Computed values

Task: estimate the PBE0+SOC result for rhombohedral Cs4BeAsP (No. 160).
Answer: volume 42 Å³/atom